Simulation summary

Compound & Space group & Theory & Remark & Result \\
\hline
BaSn$_{2}$Te$_{3}$ & #164 & rev-vdW-DF2 & - & direction-averaged hole mass m$_{h}$ (harmonic mean) 0.221 mₑ \\
Rb2NaInI4 & P2/m & DFT (LDA) & doubtful & direction-averaged hole mass m$_{h}$ (harmonic mean) 1.018 mₑ \\
ordered Sr$_{0.5}$Ca$_{0.5}$Se$_{3}$ & #81 & AM05 & - & direction-averaged hole mass m$_{h}$ (harmonic mean) 1.550 mₑ \\
ScAuF$_{4}$ & #123 & MS-PBEl & doubtful & direction-averaged hole mass m$_{h}$ (harmonic mean) 2.483 mₑ \\
Mg$_{6}$Te$_{5}$S & #157 & DFT (r2SCAN) & - & direction-averaged hole mass m$_{h}$ (harmonic mean) 0.576 mₑ; Γ-point frequency of the computational cell's topmost phonon branch 316.0 cm-1; mixing enthalpy with respect to P63mc MgTe and P63mc MgS 16.56 meV/atom \\
ordered CaSi$_{0.5}$Ge$_{1.5}$O$_{5}$ & #2 & DFT-PBEsol & - & direction-averaged hole mass m$_{h}$ (harmonic mean) 2.550 mₑ; Voigt–Reuss–Hill shear modulus 70.10 GPa; polycrystalline Young's modulus (Hill) 179.3 GPa; Γ-point frequency of the computational cell's topmost phonon branch 868.8 cm-1; mixing enthalpy with respect to C2/c CaGe$_{2}$O$_{5}$ and C2/c CaSi$_{2}$O$_{5}$ 21.80 meV/atom; polycrystalline Poisson's ratio ν (Hill average) 0.279 \\
Na$_{2}$H$_{2}$I$_{3}$Br & #42 & DFT-PBEsol & doubtful & direction-averaged hole mass m$_{h}$ (harmonic mean) 0.712 mₑ \\
ordered Ta$_{0.5}$Nb$_{0.5}$CoSi$_{0.5}$Ge$_{0.5}$ & #82 & HLE17 & doubtful & direction-averaged hole mass m$_{h}$ (harmonic mean) 0.534 mₑ \\
Rb$_{2}$MgI$_{3}$Cl & #71 & DFT (r2SCAN) & doubtful & direction-averaged hole mass m$_{h}$ (harmonic mean) 1.852 mₑ \\
HfTiN2O & I4mm & DFT (r2SCAN) & doubtful & direction-averaged hole mass m$_{h}$ (harmonic mean) 0.556 mₑ \\
Mg$_{2}$SiSe$_{4}$ & #121 & PBEsol+D3 & doubtful: it relaxed to a cell whose proportions differ from the given one's by over 8% & direction-averaged hole mass m$_{h}$ (harmonic mean) 0.957 mₑ \\
ordered Cd$_{0.25}$Hg$_{0.25}$Zn$_{0.5}$Te & #8 & TASK & - & direction-averaged hole mass m$_{h}$ (harmonic mean) 0.223 mₑ \\
ordered In$_{0.2}$Al$_{0.8}$P$_{0.2}$As$_{0.8}$ & #160 & mBEEF & - & direction-averaged hole mass m$_{h}$ (harmonic mean) 0.294 mₑ \\
Li$_{3}$H$_{3}$I$_{2}$ClBr$_{3}$ & #8 & DFT (LDA) & doubtful & direction-averaged hole mass m$_{h}$ (harmonic mean) 1.944 mₑ \\
Na$_{2}$CdPbO$_{4}$ & #121 & TASK & doubtful & direction-averaged hole mass m$_{h}$ (harmonic mean) 1.756 mₑ \\
Na2Li2SrP2 & R-3m & hybrid DFT (HSE06) & doubtful & direction-averaged hole mass m$_{h}$ (harmonic mean) 0.445 mₑ \\